{"formula": "initially bare monoclinic WO3 (001) surface after exchanging 1.8 O nm⁻² for 2 F apiece", "case": "reaction O(surface) + 2 HF(g) → 2 F(surface) + H2O(g), 1.08 nm² surface cell", "xc": "rev-vdW-DF2//r2SCAN+rVV10", "remark": "not checked against measurements", "mean reaction energy (from zero up to this coverage) [eV]": -0.70, "mean reaction energy (from 0.9 per nm² up to this coverage) [eV]": -0.68}
{"formula": "GaN(10-10) with 1.0 × 10¹⁴ OH cm⁻² replaced by Cl, starting from one OH per top Ga and one H per top N", "case": "reaction OH(surface) + HCl(g) → Cl(surface) + H2O(g), 0.99 nm² surface cell", "xc": "rev-vdW-DF2//r2SCAN+rVV10", "remark": "not checked against measurements", "mean reaction energy (from zero up to this coverage) [eV]": -0.53}
{"formula": "H-covered GaAs(110) at a coverage of 1.5 H atoms/nm², starting from the clean surface", "case": "reaction 1/2 H2(g) → H(surface), 1.35 nm² surface cell", "xc": "RPBE//r2SCAN+rVV10", "remark": "r2SCAN+rVV10 missed its lab check on metals", "mean reaction energy (from zero up to this coverage) [eV]": 0.09}
{"formula": "F-covered HfN(100) at a coverage of 19.6 F atoms/nm², starting from the clean surface", "case": "reaction 1/2 F2(g) → F(surface), 0.81 nm² surface cell", "xc": "RPBE//r2SCAN+rVV10", "remark": "not checked against measurements; a rebuilt layer, which a real surface needn't reach; the slab may be too thin", "mean reaction energy (from zero up to this coverage) [eV]": -4.41, "mean reaction energy (from 14.7 per nm² up to this coverage) [eV]": -4.45}
{"formula": "4H-SiC(11-20) with 1.9 Cl per nm² adsorbed onto the initially bare surface", "case": "reaction Cl(g) → Cl(surface), 1.07 nm² surface cell", "xc": "RPBE//r2SCAN+rVV10", "remark": "r2SCAN+rVV10 missed its lab check on metals", "mean reaction energy (from zero up to this coverage) [eV]": -3.13}
{"formula": "initially bare InP(110), after adsorbing 8.2 Br per nm²", "case": "reaction 1/2 Br2(g) → Br(surface), 1.47 nm² cell", "xc": "(RPA+rSE)@PBEsol//r2SCAN+rVV10", "remark": "r2SCAN+rVV10 missed its lab check on metals; a rebuilt layer, which a real surface needn't reach", "mean reaction energy (from zero up to this coverage) [eV]": -1.51}
{"formula": "initially bare Ge(100), with buckled dimers (p(2×2)), after adsorbing 1.6 S per nm²", "case": "reaction 1/2 S2(g) → S(surface), 1.28 nm² cell", "xc": "r2SCAN+rVV10", "remark": "this method missed its lab check on metals; a rebuilt layer, which a real surface needn't reach", "mean reaction energy (from zero up to this coverage) [eV]": -1.73, "mean reaction energy (from 0.8 per nm² up to this coverage) [eV]": -1.82}
{"formula": "originally adsorbate-free Si(111) in the (2×2) adatom/rest-atom reconstruction, with 3.9 I nm⁻² added by adsorption", "case": "reaction I(g) → I(surface), 1.53 nm² surface cell", "xc": "rev-vdW-DF2//r2SCAN+rVV10", "remark": "r2SCAN+rVV10 missed its lab check on metals; a rebuilt layer, which a real surface needn't reach", "mean reaction energy (from zero up to this coverage) [eV]": -2.97}
{"formula": "Br/Ru(10-10) with 4.4 Br atoms nm⁻² adsorbed on the originally clean surface", "case": "reaction Br(g) → Br(surface), 0.92 nm² surface cell", "xc": "r2SCAN+rVV10", "remark": "this method missed its lab check; r2SCAN+rVV10's magnetism here may be an artefact", "mean reaction energy (from zero up to this coverage) [eV]": -3.92}
{"formula": "S-covered TiN(100) at a coverage of 1.4 S atoms/nm², starting from the clean surface", "case": "reaction 1/2 S2(g) → S(surface), 0.71 nm² surface cell", "xc": "RPBE//r2SCAN+rVV10", "remark": "not checked against measurements; a rebuilt layer, which a real surface needn't reach", "mean reaction energy (from zero up to this coverage) [eV]": -1.31}
{"formula": "Br/Rh(111) with 12.1 Br atoms nm⁻² adsorbed on the originally clean surface", "case": "reaction 1/2 Br2(g) → Br(surface), 0.75 nm² surface cell", "xc": "RPBE//r2SCAN+rVV10", "remark": "r2SCAN+rVV10 missed its lab check; a rebuilt layer, which a real surface needn't reach; r2SCAN+rVV10's magnetism here may be an artefact", "mean reaction energy (from zero up to this coverage) [eV]": -0.70, "mean reaction energy (from 8.0 per nm² up to this coverage) [eV]": -0.15}